With hybrid DFT (HSE06), we obtain for the (010) surface of Li2CoSnS4 in Pc (ending in S over LiCoS, from the bulk band edges) an EA of 3.65 eV.
With r2SCAN+rVV10 with HSE06 band edges, we obtain for a Cd-on-Te antisite in MgCd4Te5 in R3m (site 3a at 0 0 0.75) (remark: further charges may be stable) a number of unpaired electrons in the +2 charge state of 0.00, a number of unpaired electrons in the 0 charge state of 0.00 and a number of unpaired electrons in the -1 charge state of 1.
With hybrid DFT (HSE06), we obtain for an O interstitial in cassiterite (SnO2) a zero-phonon line (ZPL) for electron capture at q = +1 of 2.10 eV, a reorganization energy for electron capture by the q = +1 defect of 1.48 eV, an average phonon energy for electron capture in charge state +1 of 89 meV, a Huang–Rhys factor (lower bound) for electron capture in the +1 charge state of 16.7 and a classical electron capture barrier ΔEb (initial charge +1) of 0.06 eV.
Calculations on hole self-trapping in CaCuN in P4_2/mmc with DFT (r2SCAN) (remark: no self-trapped carrier was found) yield a trapping energy of 0.00 eV.